First-principles data

Q: What does HSE06 give for N on O's site next to Zr on Hf's site in HfO2 (Pca21) (charge 0, spin 1/2, on the O site with 3 Hf at a mean 2.10 Å, about C1 symmetry, nucleus: O with 4 Hf at 2.12 to 2.26 Å, 2.8 Å from the atom with the most spin) (remark: the electron may be partly the host's own)?
A: The spin-up minus spin-down p occupation in the atom's PAW sphere is 0.019 electrons.